Simulation summary

With r2SCAN with a full core hole, we obtain for an O atom (neighbours Zn at 1.85 Å (which has 3 O), Zn at 2.01 Å (4 O), Zn at 2.02 Å (4 O), In at 2.24 Å (6 O)) in a-InGaZnO (In:Ga:Zn = 1:1:2) (pristine structure from quench run 1, 1 eV line broadening, absolute energy scale set by the measured peak of ZnO) (remark: such values missed their lab check; a learned potential made the glass) an onset of the O K-edge absorption (where the cross-section reaches 0.25 Mb) of 531.85 eV, a centroid of the O K-edge absorption (over 528 to 548 eV) of 538.63 eV, a peak energy of the O K-edge absorption (1st of 3 peaks) of 533.1 eV, a peak energy of the O K-edge absorption (2nd of 3 peaks) of 537.6 eV and a peak energy of the O K-edge absorption (3rd of 3 peaks) of 539.2 eV. With r2SCAN+rVV10, we obtain for polar orthorhombic (Pca21) HfO2 with Ca on 6.25% of the cation sites and Mo on 6.25% of the cation sites (stress-free, one quasi-random Hf28Ca2Mo2O64 cell, uniform polarization reversal with the polar and spacer layers swapping roles) (remark: not checked against measurements) an energy of the reversed state relative to the start, with the dopants left in place of -3.9 meV per formula unit and a spontaneous polarization (half the charge switched along c) of 53.8 μC/cm². Calculations on the reaction Ni(CH2CHCH2)(Cp)* → Ni(CH2CHCH)(Cp)* + H* on Ni/Si-terminated NiSi(111) precovered with 2.6 Si per nm² (A = 1.16 nm²) with harmonic transition-state theory on r2SCAN+rVV10//rev-vdW-DF2 (remark: the same calculation in rev-vdW-DF2 missed its lab check on clean surfaces' barriers; may be too fast, as any rise to the separated fragments isn't counted) yield a log10 of the forward rate constant in s⁻¹ (200 °C) of 3.3, a log10 of the forward rate constant in s⁻¹ (300 °C) of 5.1, a log10 of the forward rate constant in s⁻¹ (400 °C) of 6.3 and a log10 of the reaction probability per collision from the gas (300 °C) of 0.0. With rev-vdW-DF2, we obtain for adsorbed SiHBr2 on Si-terminated tetragonal WSi2(112) (remark: some starts fell apart, so it may be short-lived) a shortest bond from adsorbate Si to surface Si of 2.34 Å, a Br-Si bond length within the adsorbate of 2.25 Å and a Si-H bond length within the adsorbate of 1.49 Å. With r²SCAN, we obtain for Cl on O's site in bixbyite In2O3 (Ia-3) (in its lowest form at each charge) (remark: not checked against measurements) a lowest principal value of the elastic dipole (positive if it expands the crystal) (charge +1, Fermi level at the valence band top) of 8.8 eV, a middle principal value of the elastic dipole (positive if it expands the crystal) (charge +1, Fermi level at the valence band top) of 11.5 eV and a highest principal value of the elastic dipole (positive if it expands the crystal) (charge +1, Fermi level at the valence band top) of 18.7 eV. Calculations on Mg on the La site next to a La-site vacancy in hexagonal La2O3 (minimum-energy geometry along the jump path) with DD-r2SCAN (remark: the pair may not be bound; a rival form or path lies close; not checked against measurements) yield a lowest principal value of the elastic dipole (positive if it expands the crystal) (charge -4, Fermi level at the valence band top) of -0.3 eV, a middle principal value of the elastic dipole (positive if it expands the crystal) (charge -4, Fermi level at the valence band top) of 3.8 eV and a highest principal value of the elastic dipole (positive if it expands the crystal) (charge -4, Fermi level at the valence band top) of 4.4 eV. With CCSD(T)//ωB97X-D3(BJ), we obtain for the silylation channel of the gas-phase BCl3 + Si2H6 reaction leading to BCl2SiH3 + SiH3Cl (remark: not checked against measurements) a reaction enthalpy at 298 K of 1.5 kJ/mol. With r2SCAN+rVV10, we obtain for the reaction Si-H + H2S → Si-SH + H2 of one molecule with one Si-H bond in a-SiN:H ([H] = 20 at.%, cell composition Si44N62H26) (at one 1.48 Å bond picked for a low transition state, with the attacked Si bonded to 1 H and 3 N, and the leaving H to 1 Si, before the molecule comes) (remark: the glass is a bond-switching model) a Bader charge of the attacked Si of 3.00 e and a Bader charge of the leaving H of -0.68 e. With PBEsol, we obtain for interstitial O in CaSi2 (R-3m) (remark: not checked against measurements) a formation energy relative to that of O's most stable site (extreme Ca-rich limit, where a native defect costs no energy) of 0.00 eV, a formation energy relative to that of O's most stable site (extreme Si-rich limit, where a native defect costs no energy) of 0.00 eV and a formation energy relative to that of O's most stable site (chemical potentials midway between their two extremes) of 0.00 eV. With HSE06 on r2SCAN geometries, we obtain for Si-doped InP (F-43m, 6.25% of P sites substituted, 1.2×10²¹ cm⁻³) (periodic impurity array (q = 0), undoped r2SCAN+rVV10 latt. params., w/o SOC) (remark: this method missed its lab check) a rise of the absorption edge (undoped host with as many holes in rigid bands) of 0.536 eV, an optical effective mass (undoped host with as many holes in rigid bands) of 0.522 m_e and a unscreened plasma energy (undoped host with as many holes in rigid bands) of 1.80 eV. Calculations on IrH⁻ formation by electron attachment to gas-phase IrHCl with loss of a neutral chlorine atom with CCSD(T)//ωB97X-D3(BJ) (remark: not checked against measurements) yield a thermochemical threshold energy at 0 K of 1.90 eV. With HSE06 on r2SCAN geometries, we obtain for an H atom (neighbours Zn at 1.72 Å (which has 4 O); nearest O at 2.31 and 2.35 Å) with the most spin in its sphere at interstitial H (charge 0; as H on metal; nearest metals Zn at 1.7 Å, Zn at 2.4 Å, In at 2.8 Å, In at 3.1 Å and Zn at 3.2 Å) in amorphous indium zinc oxide with an atomic In:Zn ratio of 2:1 (remark: a learned potential made the glass; the structure isn't a minimum in HSE06; this form is never the stable one in HSE06) an isotropic ¹H hyperfine coupling of 1020 MHz, a principal ¹H hyperfine value (smallest in size) of 1019 MHz, a principal ¹H hyperfine value (middle in size) of 1020 MHz and a principal ¹H hyperfine value (largest in size) of 1021 MHz.